{"compound": "SiO2", "space_group": "P21/c", "method": "r2SCAN meta-GGA", "remark": "doubtful", "direction-averaged hole mass mh (harmonic mean) [mₑ]": 2.903}
{"compound": "HfZrTiVS8", "space_group": "P2/m", "method": "rev-vdW-DF2", "net magnetic moment μ [Bohr magnetons per atom]": 0.08}
{"compound": "CeBr3", "space_group": "Cmcm", "method": "PBEsol+SOC", "largest local magnetic moment (spin contribution) [μ_B]": 0.917, "maximum absolute local orbital moment [μ_B]": 1.090}
{"compound": "BeZn4S3Se2", "space_group": "R3m", "method": "GGA-PBEsol", "theoretical min. direct gap [eV]": 1.623}
{"compound": "LaYSbBi", "space_group": "R3m", "system": "under uniaxial strain of -1% in the [11-20] direction", "method": "HSE06 hybrid DFT", "mean density of states in a window of roughly ±0.2 eV centred on EF [states/eV per atom]": 0.098, "energy difference ΔE with respect to the unstrained lattice [meV/atom]": 0.786, "uniaxial stress (tension positive) [GPa]": -0.728}
{"compound": "C10H4F2O2S", "space_group": "Pnma", "system": "at 1.5 GPa", "method": "DFT-LDA", "theoretical min. direct gap [eV]": 3.335}
{"compound": "ZrNb3WN5", "space_group": "Imm2", "method": "TM", "remark": "doubtful: it includes the strain energy of another functional's geometry", "E_form [eV/atom]": -1.03}
{"compound": "Ba2AlGaSn2H2", "space_group": "P3m1", "method": "HSE06 hybrid DFT", "theoretical band gap [eV]": 0.97}
{"compound": "β-oxygen (O)", "method": "vdW-DF-C09", "remark": "doubtful: the cells may be in different spin or electronic states, so their differences needn't come from the stated change", "theoretical band gap [eV]": 1.31}
{"compound": "Ti4WCu3", "space_group": "P4/mmm", "method": "GGA-PBEsol", "E_form [eV/atom]": -0.05}
{"compound": "AgAlS2", "space_group": "Ama2", "method": "PBEsol+D3(BJ)", "remark": "doubtful: it includes the strain energy of another functional's geometry", "ΔE vs. I-42d order [meV/atom]": 97.72}
{"compound": "TaWNiAl", "space_group": "F-43m", "method": "RPA@r²SCAN", "E_form [eV/atom]": 0.02}
{"compound": "BaV3O8", "space_group": "C2/m", "system": "using the CaV3O8 cell parameters", "method": "GGA-PBEsol", "net magnetic moment μ [Bohr magnetons per atom]": 0.08}
{"compound": "C10H6O2", "space_group": "P-1", "system": "pressurized to 0.5 GPa", "method": "r²SCAN+D3(BJ)", "direction-averaged hole mass mh (harmonic mean) [mₑ]": 1.495}
{"compound": "Ir3Co", "space_group": "I4/mmm", "system": "+2% uniaxial strain along [001], other dimensions held", "method": "r2SCAN meta-GGA", "mean density of states in a window of roughly ±0.2 eV centred on EF [states/eV per atom]": 0.775, "⟨vF⟩ [10⁵ m/s]": 4.705, "spin polarization around the Fermi energy [%]": -16.52, "largest local magnetic moment (spin contribution) [μ_B]": 2.094}
{"compound": "CuPtNiGa", "space_group": "P4/nmm", "method": "MACE-MPA-0 (machine-learned potential)", "E_form [eV/atom]": -0.28}
{"compound": "AgAl3P2Se2", "space_group": "P-4m2", "system": "using the AgAl3As2Se2 cell parameters", "method": "GGA-PBEsol", "remark": "doubtful", "direction-averaged hole mass mh (harmonic mean) [mₑ]": 0.444}
{"compound": "In2AlGaSe6", "space_group": "R3m", "system": "under uniaxial strain of +1.5% in the [11-20] direction", "method": "r²SCAN+D4", "theoretical min. direct gap [eV]": 0.942}
{"compound": "Au6CdBi", "space_group": "Pmm2", "method": "PET-OMat-S (machine-learned potential)", "E_form [eV/atom]": -0.05}
{"compound": "GaAlPAs", "space_group": "Pmm2", "system": "-3% biaxial strain in the (001) plane", "method": "GGA-PBEsol", "theoretical band gap [eV]": 0.82}
{"compound": "Pd2Mn", "space_group": "Pnma", "method": "GGA-PBEsol", "remark": "not the ground state", "net magnetic moment μ [Bohr magnetons per atom]": 1.49}
{"compound": "Mg2CdZnS4", "space_group": "P3m1", "system": "P3m1-type order, 10% pairs of dissimilar atoms", "method": "HSE06 hybrid DFT", "relative energy vs. the P3m1 ordering with 20% heteroatomic pairs [meV/atom]": 0.031}
{"compound": "Mg2C3", "space_group": "Pnnm", "system": "+2% isotropic strain within the (001) plane", "method": "HSE06 hybrid DFT", "electron band mass [mₑ]": 0.44}
{"compound": "Zr3S5Te", "space_group": "P3m1", "method": "DFT-LDA", "remark": "doubtful: it includes the strain energy of another functional's geometry", "E_form [eV/atom]": -1.55}